DFT results

rutile-structured TiO2 with La-for-Ti and Cl-for-O substitutions (1 and 1, respectively, per 16-f.u. supercell), stress-free P1 phase, most stable arrangement tested, ideal rutile frame with a ≤ b, single-domain state at fixed strain and 0 K; LDA (remark: the same calculation in r2SCAN+rVV10 missed its lab check; the rutile cell can't hold a distortion that may lower it; functionals disagree on whether it's polar; the cell is polar, so this may be a frozen ferroelectric's response; undoped rutile TiO2 comes out much too soft); smallest principal static dielectric constant εs,min: 32.6; intermediate principal static dielectric constant: 104; ε_static (largest eigenvalue): 144
RP-phase Sr4Ti3O10 with 4 Ba_Sr per 2 f.u., lowest-energy configuration located, stress-free, space-group symmetry I4/mmm, ideal Ruddlesden-Popper axes with a ≤ b, clamped single domain at 0 K; LDA (remark: the same calculation in r2SCAN+rVV10 missed its lab check; a very soft mode makes the permittivity uncertain along one axis; functionals disagree over twofold along one direction; functionals disagree on whether it's polar); smallest principal static dielectric constant εs,min: 41.4; intermediate principal static dielectric constant: 660; ε_static (largest eigenvalue): 660